We ran LAK on r²SCAN geometries on an O atom (bonded to 3 In; to 4 In without the defect; 2.78 Å from the defect) at an O vacancy (charge +2; the missing O was bonded to 2 In and 2 Zn; nearest metals Zn at 1.8 Å, Zn at 2.4 Å, In at 2.6 Å, Zn at 2.6 Å and In at 2.7 Å) in amorphous oxide of In and Zn in the atomic ratio 1:3 (remark: such values missed their lab check; a learned potential made the glass) and found that its ¹⁷O quadrupole coupling constant (C_Q) is 3.34 MHz. We ran HSE06 on r²SCAN geometries on a Zn atom (bonded to 3 O; to 4 O without the defect; 1.57 Å from the defect) at an O vacancy (charge 0; the missing O was bonded to 1 Ga and 3 Zn; nearest metals Zn at 1.3 Å, Zn at 1.6 Å, Zn at 1.8 Å, Ga at 2.3 Å and Zn at 3.3 Å) in amorphous oxide of Ga and Zn in the atomic ratio 1:5 (remark: such values missed their lab check; a learned potential made the glass) and found that its nuclear quadrupole coupling constant C_Q of ⁶⁷Zn is 10.9 MHz. We ran r²SCAN ΔSCF on r²SCAN+rVV10 geometries on an O atom (in C6H18HfMgN3O; bonded to Hf and Mg; accepting an H bond from O) of the adsorbed product of the step Mg-O-H* + Hf(NMe2)4 → Mg-O-Hf(NMe2)3* + HNMe2 (earlier: MgCp2 binds at O-H and loses Cp as CpH, then H2O replaces the grafted group's Cp with OH, releasing CpH) on (101)-oriented α-cristobalite SiO₂ with a single-silanol surface concentration of 4.9 × 10¹⁴ cm⁻² (coverage 0.61 per nm²) (remark: its lab check passed, but had no case like this; the product may have lower forms) and found that its O 1s binding energy (referenced to the vacuum level of the adsorbate-free surface, calibrated to one measured line) is 535.37 eV, its binding energy offset of the oxygen 1s photoemission peak from the substrate's own peak is -2.61 eV, its initial-state contribution to the substrate-referenced oxygen 1s binding-energy shift is -1.54 eV and its final-state term of ΔEB(O 1s) relative to the substrate peak is -1.07 eV. We ran transition-state theory on rev-vdW-DF2//r²SCAN+rVV10 on isopropoxodimethylaluminium adsorbed on a full inhibitor layer of bis(dimethylamino)dimethylsilane (bound by SiMe2(NMe2)2 → SiC6H17N2* + ½ H2; 1.9 per nm²), less one molecule per cell, on clean Ru(0001) (1.57 nm² cell, gas at 10 Pa) (remark: not checked against measurements; with estimated vibrations) and found that its log10(θ) at adsorption-desorption equilibrium for the intact molecule, 250 °C, reactions ignored is 0.0.